Simulation summary

## Au2Se [P4/nmm]
r2SCAN+rVV10 results
interband absorption onset energy: 0.68 eV
fraction of incident sunlight absorbed by an opaque specimen: 62 %
daylight transmittance of a 10 nm film: 45 %
hyperbolic spectral bandwidth Δ(ħω): 0.00 eV
⟨ε_2^inter⟩ (800–2500 nm): 6.2

## tetragonal CuGeMn2S4 [I-42m]
r2SCAN results
interband absorption onset energy: 0.46 eV
fraction of incident sunlight absorbed by an opaque specimen: 70 %
daylight transmittance of a 10 nm film: 63 %
hyperbolic spectral bandwidth Δ(ħω): 0.00 eV
⟨ε_2^inter⟩ (800–2500 nm): 5.1

## monoclinic Mg2Ra3Sb4 [C2/m]
r2SCAN+rVV10 results
interband absorption onset energy: 1.05 eV
fraction of incident sunlight absorbed by an opaque specimen: 67 %
daylight transmittance of a 10 nm film: 44 %
hyperbolic spectral bandwidth Δ(ħω): 0.00 eV
⟨ε_2^inter⟩ (800–2500 nm): 1.1

## trigonal As4Ba3Cu2Zn2 [P-3m1]
r2SCAN+rVV10 results
interband absorption onset energy: 1.14 eV
fraction of incident sunlight absorbed by an opaque specimen: 62 %
daylight transmittance of a 10 nm film: 30 %
hyperbolic spectral bandwidth Δ(ħω): 0.00 eV
⟨ε_2^inter⟩ (800–2500 nm): 1.2

## rhombohedral Al2Fe3V3 [R3m]
r2SCAN results
interband absorption onset energy: 0.32 eV
fraction of incident sunlight absorbed by an opaque specimen: 39 %
daylight transmittance of a 10 nm film: 9 %
hyperbolic spectral bandwidth Δ(ħω): 0.00 eV
⟨ε_2^inter⟩ (800–2500 nm): 27

## rhombohedral Mg9Si5 [R-3c]
r2SCAN results
interband absorption onset energy: 0.38 eV
fraction of incident sunlight absorbed by an opaque specimen: 41 %
daylight transmittance of a 10 nm film: 9 %
hyperbolic spectral bandwidth Δ(ħω): 0.00 eV
⟨ε_2^inter⟩ (800–2500 nm): 8.9

## tetragonal Hg2I4Rb2Sn [I4/mmm]
r2SCAN+rVV10 results
interband absorption onset energy: 0.47 eV
fraction of incident sunlight absorbed by an opaque specimen: 69 %
daylight transmittance of a 10 nm film: 68 %
hyperbolic spectral bandwidth Δ(ħω): 0.70 eV
⟨ε_2^inter⟩ (800–2500 nm): 9.8

## tetragonal AsO4Ru [I41md]
r2SCAN results
interband absorption onset energy: 0.46 eV
fraction of incident sunlight absorbed by an opaque specimen: 69 %
daylight transmittance of a 10 nm film: 58 %
hyperbolic spectral bandwidth Δ(ħω): 0.00 eV
⟨ε_2^inter⟩ (800–2500 nm): 6.7

## trigonal CoCuGe2Zr2 [P3m1]
r2SCAN results
interband absorption onset energy: 0.51 eV
fraction of incident sunlight absorbed by an opaque specimen: 48 %
daylight transmittance of a 10 nm film: 17 %
hyperbolic spectral bandwidth Δ(ħω): 0.00 eV
⟨ε_2^inter⟩ (800–2500 nm): 19

## NiSi4P4 [P1]
r2SCAN results
interband absorption onset energy: 0.31 eV
fraction of incident sunlight absorbed by an opaque specimen: 58 %
daylight transmittance of a 10 nm film: 28 %
hyperbolic spectral bandwidth Δ(ħω): 0.00 eV
⟨ε_2^inter⟩ (800–2500 nm): 8.6

## tetragonal HfMoSn [I4mm]
r2SCAN results
interband absorption onset energy: 0.53 eV
fraction of incident sunlight absorbed by an opaque specimen: 45 %
daylight transmittance of a 10 nm film: 15 %
hyperbolic spectral bandwidth Δ(ħω): 0.00 eV
⟨ε_2^inter⟩ (800–2500 nm): 23

## YInTe2 [R-3m]
r2SCAN+rVV10 results
interband absorption onset energy: 1.65 eV
fraction of incident sunlight absorbed by an opaque specimen: 64 %
daylight transmittance of a 10 nm film: 43 %
hyperbolic spectral bandwidth Δ(ħω): 0.00 eV
⟨ε_2^inter⟩ (800–2500 nm): 0.06

## BaCaGaGeN [P21/m]
r2SCAN results
interband absorption onset energy: 0.65 eV
fraction of incident sunlight absorbed by an opaque specimen: 62 %
daylight transmittance of a 10 nm film: 36 %
hyperbolic spectral bandwidth Δ(ħω): 0.00 eV
⟨ε_2^inter⟩ (800–2500 nm): 5.7

## orthorhombic CuPtS2Sb [Cmc21]
r2SCAN results
interband absorption onset energy: 0.46 eV
fraction of incident sunlight absorbed by an opaque specimen: 56 %
daylight transmittance of a 10 nm film: 34 %
hyperbolic spectral bandwidth Δ(ħω): 0.00 eV
⟨ε_2^inter⟩ (800–2500 nm): 14

## monoclinic Ba3Mg2P4 [C2/m]
r2SCAN+rVV10 results
interband absorption onset energy: 1.68 eV
fraction of incident sunlight absorbed by an opaque specimen: 70 %
daylight transmittance of a 10 nm film: 53 %
hyperbolic spectral bandwidth Δ(ħω): 0.00 eV
⟨ε_2^inter⟩ (800–2500 nm): 0.46

## ReN2 [P21/c]
r2SCAN results
interband absorption onset energy: 0.65 eV
fraction of incident sunlight absorbed by an opaque specimen: 55 %
daylight transmittance of a 10 nm film: 21 %
hyperbolic spectral bandwidth Δ(ħω): 0.00 eV
⟨ε_2^inter⟩ (800–2500 nm): 4.3

## rhombohedral STl [R-3m]
r2SCAN+rVV10 results
interband absorption onset energy: 0.90 eV
fraction of incident sunlight absorbed by an opaque specimen: 59 %
daylight transmittance of a 10 nm film: 44 %
hyperbolic spectral bandwidth Δ(ħω): 0.00 eV
⟨ε_2^inter⟩ (800–2500 nm): 6.5

## trigonal GeP [P-3m1]
r2SCAN+rVV10 results
interband absorption onset energy: 1.73 eV
fraction of incident sunlight absorbed by an opaque specimen: 65 %
daylight transmittance of a 10 nm film: 45 %
hyperbolic spectral bandwidth Δ(ħω): 0.00 eV
⟨ε_2^inter⟩ (800–2500 nm): 0.12

## monoclinic AuCoSe4 [P2/m]
r2SCAN results
interband absorption onset energy: 0.77 eV
fraction of incident sunlight absorbed by an opaque specimen: 52 %
daylight transmittance of a 10 nm film: 24 %
hyperbolic spectral bandwidth Δ(ħω): 0.00 eV
⟨ε_2^inter⟩ (800–2500 nm): 9.7

## monoclinic As3Ra [C2/m]
r2SCAN+rVV10 results
interband absorption onset energy: 0.62 eV
fraction of incident sunlight absorbed by an opaque specimen: 64 %
daylight transmittance of a 10 nm film: 37 %
hyperbolic spectral bandwidth Δ(ħω): 0.00 eV
⟨ε_2^inter⟩ (800–2500 nm): 2.9

## monoclinic HfIn2S3 [P21/m]
r2SCAN+rVV10 results
interband absorption onset energy: 0.55 eV
fraction of incident sunlight absorbed by an opaque specimen: 61 %
daylight transmittance of a 10 nm film: 35 %
hyperbolic spectral bandwidth Δ(ħω): 0.00 eV
⟨ε_2^inter⟩ (800–2500 nm): 2.0

## IrTeSe2 [P1]
r2SCAN results
interband absorption onset energy: 0.82 eV
fraction of incident sunlight absorbed by an opaque specimen: 57 %
daylight transmittance of a 10 nm film: 26 %
hyperbolic spectral bandwidth Δ(ħω): 0.00 eV
⟨ε_2^inter⟩ (800–2500 nm): 4.8

## orthorhombic MgRuSn [Fdd2]
r2SCAN results
interband absorption onset energy: 0.79 eV
fraction of incident sunlight absorbed by an opaque specimen: 48 %
daylight transmittance of a 10 nm film: 22 %
hyperbolic spectral bandwidth Δ(ħω): 0.00 eV
⟨ε_2^inter⟩ (800–2500 nm): 19

## monoclinic CuP2Sr2 [C2/m]
r2SCAN results
interband absorption onset energy: 1.03 eV
fraction of incident sunlight absorbed by an opaque specimen: 65 %
daylight transmittance of a 10 nm film: 37 %
hyperbolic spectral bandwidth Δ(ħω): 0.00 eV
⟨ε_2^inter⟩ (800–2500 nm): 1.7

## rhombohedral BaP2Sn2 [R-3m]
r2SCAN+rVV10 results
interband absorption onset energy: 0.32 eV
fraction of incident sunlight absorbed by an opaque specimen: 54 %
daylight transmittance of a 10 nm film: 22 %
hyperbolic spectral bandwidth Δ(ħω): 0.00 eV
⟨ε_2^inter⟩ (800–2500 nm): 6.8

## monoclinic BiInS2 [P21/m]
r2SCAN+rVV10 results
interband absorption onset energy: 0.90 eV
fraction of incident sunlight absorbed by an opaque specimen: 66 %
daylight transmittance of a 10 nm film: 43 %
hyperbolic spectral bandwidth Δ(ħω): 0.00 eV
⟨ε_2^inter⟩ (800–2500 nm): 1.6

## tetragonal Ag4F2O [I4/mmm]
r2SCAN results
interband absorption onset energy: 1.78 eV
fraction of incident sunlight absorbed by an opaque specimen: 81 %
daylight transmittance of a 10 nm film: 71 %
hyperbolic spectral bandwidth Δ(ħω): 0.00 eV
⟨ε_2^inter⟩ (800–2500 nm): 0.01

## β-AuSe
r2SCAN+rVV10 results
interband absorption onset energy: 0.90 eV
fraction of incident sunlight absorbed by an opaque specimen: 56 %
daylight transmittance of a 10 nm film: 27 %
hyperbolic spectral bandwidth Δ(ħω): 0.00 eV
⟨ε_2^inter⟩ (800–2500 nm): 5.3

## Th3Bi2N2 [C2/m]
r2SCAN+rVV10 results
interband absorption onset energy: 0.36 eV
fraction of incident sunlight absorbed by an opaque specimen: 58 %
daylight transmittance of a 10 nm film: 30 %
hyperbolic spectral bandwidth Δ(ħω): 0.00 eV
⟨ε_2^inter⟩ (800–2500 nm): 8.2

## hexagonal LaNiP2Sc [P63mc]
r2SCAN results
interband absorption onset energy: 0.49 eV
fraction of incident sunlight absorbed by an opaque specimen: 54 %
daylight transmittance of a 10 nm film: 31 %
hyperbolic spectral bandwidth Δ(ħω): 0.00 eV
⟨ε_2^inter⟩ (800–2500 nm): 13

## monoclinic AcBa2N4Pa [P2/m]
r2SCAN results
interband absorption onset energy: 0.65 eV
fraction of incident sunlight absorbed by an opaque specimen: 76 %
daylight transmittance of a 10 nm film: 70 %
hyperbolic spectral bandwidth Δ(ħω): 0.00 eV
⟨ε_2^inter⟩ (800–2500 nm): 1.8

## trigonal S4Te2Zr3 [P3m1]
r2SCAN+rVV10 results
interband absorption onset energy: 0.61 eV
fraction of incident sunlight absorbed by an opaque specimen: 63 %
daylight transmittance of a 10 nm film: 53 %
hyperbolic spectral bandwidth Δ(ħω): 0.00 eV
⟨ε_2^inter⟩ (800–2500 nm): 8.7